Calculated properties

| Crystal | Space group | Method | Result |
|---|---|---|---|
| Zr2ScN | P6_3/mmc, #194 | DFT-r2SCAN | volume 18 Å³/atom |
| Br3F | Cm, #8 | r²SCAN+rVV10 | density 4.07 g/cm³; cohesive energy 1.61 eV/atom |
| Tl2SeI2Br4 | I4/m, #87 | r²SCAN+rVV10 | density 5.99 g/cm³; energy above competing phases 18 meV/atom; cohesive energy 2.28 eV/atom |
| TiZnRb2Se4 | C2, #5 | DFT-r2SCAN | density 3.91 g/cm³; energy above competing phases -19 meV/atom; cohesive energy 3.55 eV/atom |